Calculated properties

CdH2O2, two-dimensional structure; HSE06+D3(BJ); ionisation energy: 5.56 eV
NaCl(110) slab, 10.1 Å film; PBE0@PBE; ionisation energy: 7.67 eV; vs expt.: NaCl (Fm-3m): ionisation energy 9 eV
Na2CdSnTe4(100) slab (I-42m), 12.3 Å film; LDA; ionisation energy: 5.68 eV
ZnGa2S4, (101) thin film, about 9 Å thick (on the ordered crystal's own axes); LDA; ionisation energy: 6.46 eV